Calculated properties

[PET-OMat-S (machine-learned potential)] Ti2TaNbC3 (Cm): enthalpy of formation = -0.76 eV/atom
[r2SCAN meta-GGA] V6AlGa (P-4m2), -1.5% biaxial strain in the (001) plane: density of states within about 0.4 eV of the Fermi energy = 1.180 states/eV per atom, spin polarization near the Fermi level = -13.38 %, maximum site-projected spin moment = 0.545 μB
[PET-MAD-S 1.6 (machine-learned potential)] rhombohedral CdHfF6 (R-3, #148) (remark: doubtful: it relaxed to a cell whose proportions differ from the given one's by over 8%): mean atomic volume = 16.0 Å³ per atom
[B3PW91] PbPtO4 (I41md): calculated band gap = 2.23 eV
[r2SCAN meta-GGA] tetragonal MnCu4S5 (I-4, #82), +1% biaxial strain in the (001) plane: density of states within about 0.2 eV of the Fermi energy = 0.509 states/eV per atom, spin polarization near the Fermi level = 33.01 %, maximum site-projected spin moment = 2.547 μB
[r2SCAN meta-GGA] orthorhombic HgCd2SnS4 (Cmmm, #65), on the lattice of HgPb2SnS4: calculated band gap = 0.00 eV
[HSEsol] cubic Zr2MnS4 (Fd-3m, #227), spins ferromagnetic: calculated band gap = 0.00 eV
[SevenNet-l3i5+D3(BJ) (machine-learned potential)] rhombohedral In6GaP7 (R3, #146): enthalpy of formation = -0.21 eV/atom
[r2SCAN meta-GGA] trigonal PbAg2C2O6 (P-3, #147): average electron effective mass = 1.26 m₀
[r2SCAN meta-GGA] tetragonal LaNiPtSn2 (P4/nmm, #129): density of states within about 0.2 eV of the Fermi energy = 0.529 states/eV per atom
[RPA@r²SCAN] tetragonal PdNiInSb (P4mm, #99): enthalpy of formation = -0.19 eV/atom
[PET-OMat-S (machine-learned potential)] monoclinic Cu2MnSiSSe3 (Cm, #8): enthalpy of formation = -0.38 eV/atom